Computed values

cubic Ti4Ir7Si6 (space group Im-3m); r²SCAN; CIELAB lightness: 77; redness (a*): 1; CIE 1976 b* coordinate: 1; C*ab: 2
AuZn11In (space group C2/m); r²SCAN; CIELAB lightness: 93; redness (a*): 0.00; CIE 1976 b* coordinate: 0.00; C*ab: 0.00